DFT results

| formula | space group | case | theory | remark | result |
|---|---|---|---|---|---|
| amorphous SiBCN with 8% H (modelled as Si28B24N54C8H10) | - | over 5 cells of 124 atoms | r2SCAN on r2SCAN+rVV10 geometries | the glass is a bond-switching model; the gap may be that of defects | theoretical median electronic gap at k = 0 including band tails 2.69 eV |
| Mn substituting for Cu at the coincidence interface of Al-terminated θ-CuAl2(001) with O-terminated α-quartz SiO2(0001) | - | A = 1.08 nm² per solute, coincidence lattice of 3:5 surface meshes, azimuthal rotation 15°, SiO2 strained by 3.5% and -0.4% | r²SCAN | this method missed its lab check; an idealized interface, with no sites tried inside the SiO2; the partner has distorted; the conductor would break within itself first; the fracture surfaces are metastable; the bare oxygen-rich face may have a lower form | free-surface minus interface segregation energy per solute atom (Rice-Wang, negative = embrittling), with the solute on the CuAl2 fracture surface 0.32 eV; ΔW_sep (solute on the CuAl2 fracture surface) 0.05 J/m^2 |
| outward diffusion of O at the Cu(100) surface | - | 1.7 O atoms/nm², from its most stable site up to 2.15 Å deep to that on the surface | rev-vdW-DF2 | - | overall barrier height excluding zero-point energy 0.03 eV; ZPE-corrected barrier minus uncorrected barrier -0.02 eV; frequency factor at 300 °C 6.5e+12 s⁻¹ |
| deprotonation of [FeF(H2O)5]²⁺ in water to give [FeF(OH)(H2O)4]⁺ and H⁺ | - | - | LC-ωPBE-D3(BJ)/SMD//B3LYP-D4 with no outer waters and a literature proton hydration energy | the same calculation in ωB97M-V/SMD missed its lab check; the method's mean absolute error on like measurements is 4.1 log units | pKa (25 °C) -1.7 |
| heterogeneous reaction Ir(CH2CHCH2)3(gas) + 9 HCOOH(gas) → Ir(solid) + 18 CO(gas) + 33/2 H2(gas) | - | - | RPBE//rev-vdW-DF2 | this method missed its lab check, putting depositions too far uphill | electronic energy of reaction 17.95 eV; ΔG at 200 °C with each gas at 1 bar -2.24 eV; ΔG at 300 °C with each gas at 1 bar -5.58 eV; ΔG at 400 °C with each gas at 1 bar -8.96 eV |
| Al at the coincidence interface of Cu(111) with Ta-terminated trigonal Ta2N(0001) | - | one solute atom per 0.72 nm², matched at 13:9 surface cells, rotated by 13.9°, Ta2N strained by -1.2% and -1.2% | RPBE | the same calculation in r2SCAN missed its lab check; an idealized interface, with no sites tried inside the Ta2N; the conductor would break within itself first | Rice-Wang strengthening energy per solute atom (positive = strengthening, negative = embrittling), solute remaining on the Cu surface 0.09 eV |
| reaction of adsorbed MoO2I2 with adsorbed AlH2 to form adsorbed AlH2I and MoO2I on Mo(110) | - | - | rev-vdW-DF2 | this method missed its lab check; no saddle, and the path may rise further | forward barrier on the proposed reaction coordinate, measured from the reactants adsorbed apart from each other 1.14 eV |
| gaseous Mo(OHCH2O)(OH)F2 | - | - | PW6B95-D3(BJ)//ωB97X-D3(BJ) | the singlet is spin-contaminated, so the true gap may be twice this | ΔE(triplet → singlet) 32.6 kJ mol⁻¹ |
| wurtzite AlN with Lu on 33.3% of the cation sites | - | (0001) film at 0% biaxial strain, one quasi-random Al32Lu16N48 cell, lowest unconstrained path found for polarization reversal in 48 formula units | HSE06 on r2SCAN+rVV10 geometries | not checked against measurements | ΔE_sw (switching barrier) 39.6 meV per formula unit |
| OH-terminated m-HfO2(-111) (terminal OH: 2.3 nm⁻², bridging OH: 2.3 nm⁻²) | - | C atom (in C2H3O2; bonded to 3 H and C) of reacted acetic acid (split into C2H3O2 (on Hf) and H (on O)), adsorbed at a surface density of 0.76 × 10¹⁴ per cm² | r2SCAN ΔSCF on r2SCAN+rVV10 geometries | not checked against measurements; other products may be lower | C 1s binding energy shift relative to C bonded to 3 H and C in gas-phase AcOH -0.86 eV; initial-state C 1s binding energy shift with respect to C bound to 3 H and another C in gaseous AcOH 0.30 eV; C 1s BE shift due to final-state effects (ref. C bound to 3 H and C in AcOH vapour) -1.16 eV |
| AlCu | C2/m | antisite disorder, chemical long-range order 0.50 on a scale from 0 for random to 1 for ordered | r2SCAN on PBEsol geometries | not fully relaxed | electronic density of states at the Fermi energy, N(E_F) 0.24 states/(eV atom); energy per atom relative to the perfect crystal 0.129 eV/atom |
| *Al(C2H5)2 + *TaBr5 → *Al(C2H5)2Br + *TaBr4 on Al-terminated Al3Ta(110) | - | - | r2SCAN+rVV10//rev-vdW-DF2 | the same calculation in rev-vdW-DF2 missed its lab check; a lower minimum lies just before the saddle | activation energy E_a (reference: reactants adsorbed separately) 0.01 eV |
| NH2/H-terminated Si(100)-(2×1) (one of each per dimer, all NH2 on the same side of the dimer row) | - | band of the antisymmetric N-H stretch of NH2 bonded to Si (4 modes per cell) at the reacting site before the step N-H* + MoO2Cl2 → N-MoO2Cl* + HCl, cell area 1.2 nm² | GGA-PBEsol | - | harmonic band position averaged over modes with intensities as weights 3485 cm^-1 |
| hydroxylated monoclinic ZrO2(-111), with 4.5 bridging OH per nm² | - | tetrakis(dimethylamido)hafnium adsorbed on a full inhibitor layer of bis(dimethylamino)dimethylsilane (bound by SiMe2(NMe2)2 + H* → SiC4H12N* + C2H7N; 2.3 per nm²), less one molecule per cell,, 1.33 nm² cell | transition-state theory on ωB97M-V//r2SCAN+rVV10 | not checked against measurements; with estimated vibrations | Arrhenius parameter E_a of molecular desorption at 250 °C 2.20 eV; log10 of the molecular desorption rate constant in s⁻¹ at 150 °C -1.1; log10 of the molecular desorption rate constant in s⁻¹ at 250 °C 3.9; log10 of the molecular desorption rate constant in s⁻¹ at 350 °C 7.3 |
| AlH(CH3)F* ⟶ Al(CH3)F* + H* at the Al-terminated (110) facet of γ-phase TiAl | - | - | optB88-vdW//rev-vdW-DF2 | the same calculation in rev-vdW-DF2 missed its lab check | barrier height from the adsorbed reactant to the transition state 0.02 eV; apparent activation energy relative to the gas-phase reactant -1.79 eV |
| a-InGaZnO (In:Ga:Zn = 2:1:2) | - | Zn atom (with a share of the trapped electrons; neighbours O at 1.92, 1.98 and 2.07 Å; nearest metal In at 2.62 Å; 4.04 Å from the defect) at interstitial H (charge -1; as a hydroxyl; nearest metals Zn at 2.4 Å, Zn at 2.4 Å, Zn at 2.6 Å, In at 2.9 Å and In at 3.0 Å) | HSE06 ΔSCF on r2SCAN geometries | not checked against measurements; a learned potential made the glass; it may ionize in a larger cell; metals trap two of the electrons, and in HSE06 such forms are almost never as stable as charge +1; includes a lasting rearrangement of the glass; without the cell's charged background, about 0.2 eV higher per unit of positive charge | ΔBE(Zn 2p) relative to the Zn mean in the defect-free film -0.88 eV |